Simulation summary

a free-standing (-111) film of 6 cation layers cut from monoclinic (P21/c) ZrO2, with 2 H2O taken up on each face, doped with 1 La for Zr and 1 interstitial H per 44 Å² cell, dopants in the second cation layer | PBEsol on r2SCAN+rVV10 geometries (remark: not checked against measurements; sensitive to the arrangement of H) | ΔE_vac(doped) − ΔE_vac(undoped) with ΔE_vac taken as dopant-side face minus far face -0.24 eV